DFT results

With r2SCAN meta-GGA, we obtain for a 2D slab of FeNiI4 (space group P21/m, #11) (1L) a maximum local spin moment of 3.516 μB.
Calculations on the (1 0 0) surface of MnZnF2Cl2 (space group Cmmm, #65) (t_film = 6.8 Å) with GGA-PBEsol yield a maximum local spin moment of 3.850 μB.
Calculations on N substituting for O in rutile TiO2 (space group P42/mnm) (1 in 16) with GGA-PBE (remark: doubtful) yield a maximum local spin moment of 0.478 μB.
With optB88-vdW+U, we obtain for CrAsBr (space group R3m) a maximum local spin moment of 2.918 μB.
Calculations on the (0 0 1) surface of pseudobrookite-type trititanium pentoxide (t_film = 5.0 Å) with GGA-PBEsol yield a maximum local spin moment of 0.000 μB.
With HSE06 hybrid DFT, we obtain for the (11-20) surface of MnZnS2 (space group P3m1, #156) (t_film = 5.8 Å) (remark: not the ground state) a maximum local spin moment of 4.486 μB.
Calculations on the point defect Li_Cu (site 4 of 4) in Co2NiCu2 (space group P3m1, #156) (25% Li substitution) with GGA-PBEsol yield a maximum local spin moment of 1.632 μB.
Calculations on the (1 0 0) surface of MnVSi2 (space group P21, #4) (t_film = 4.6 Å) with DFT-LDA yield a maximum local spin moment of 0.000 μB.
Measurements on Co3O4 (Fd-3m) find an ordered moment of 3.26 μB (spinel, for Co, 4.2 K, Co2+ on tetrahedral A sites). Calculations on cobalt(II,III) oxide (Co3O4) (space group Fd-3m, #227) with GGA-PBE yield a maximum local spin moment of 2.287 μB.
With DFT-LDA, we obtain for the neutral point defect V_Te in MoSTe (space group P-3m1, #164) ((0001) biaxial strain ε = -0.8% (indexed on the ordered crystal's axes), 24 atoms per cell) a maximum local spin moment of 0.000 μB.
With GGA-PBE, we obtain for In substituting for Sn (site 1 of 2) in MgZnSn4O10 (space group Amm2) (1 in 12) a maximum local spin moment of 0.128 μB.
With LAK, we obtain for the point defect Zr_Ta in tantalum pentoxide (Ta2O5) (space group Cmmm, #65) (25% Zr substitution) a maximum local spin moment of 0.217 μB.